amorphous oxide of In and Ga in the atomic ratio 3:1, O atom (of those within 4 Å) whose 1s level changes most at an O vacancy (charge +2)
functional: LAK with a full core hole on r2SCAN geometries
remark: such values missed their lab check; a learned potential made the glass; some sites include a lasting rearrangement of the glass
onset of the O K-edge absorption (where the cross-section reaches 0.25 Mb, with 1 eV broadening, calibrated to ZnO's measured peak, mean over the 4 sites where it's bonded to 4 In): 531.09 eV
centroid of the O K-edge absorption (over 528 to 548 eV, with 1 eV broadening, calibrated to ZnO's measured peak, mean over 16 sites): 538.33 eV
centroid of the O K-edge absorption (over 528 to 548 eV, with 1 eV broadening, calibrated to ZnO's measured peak, lowest of 16 sites): 537.69 eV
centroid of the O K-edge absorption (over 528 to 548 eV, with 1 eV broadening, calibrated to ZnO's measured peak, highest of 16 sites): 538.74 eV
scatter (1σ) of the centroid of the O K-edge absorption (over 16 sites): 0.23 eV
centroid of the O K-edge absorption (over 528 to 548 eV, with 1 eV broadening, calibrated to ZnO's measured peak, mean over the 5 sites where it's bonded to 2 In and 1 Ga): 538.32 eV

amorphous InGaZnO_x (In/Ga/Zn molar ratio 1/3/6), O atom (neighbours Ga at 1.87 Å (which has 4 O), Zn at 1.90 Å (4 O), Zn at 1.95 Å (4 O), Zn at 2.21 Å (4 O)), defect-free, melt-quenched sample 3, broadened by 1 eV, energy scale aligned to the experimental peak of ZnO
functional: LAK with a full core hole on r2SCAN geometries
remark: such values missed their lab check; a learned potential made the glass
onset of the O K-edge absorption (where the cross-section reaches 0.25 Mb): 532.70 eV
centroid of the O K-edge absorption (over 528 to 548 eV): 538.50 eV
peak energy of the O K-edge absorption (1st of 3 peaks): 534.5 eV
peak energy of the O K-edge absorption (2nd of 3 peaks): 537.3 eV
peak energy of the O K-edge absorption (3rd of 3 peaks): 543.4 eV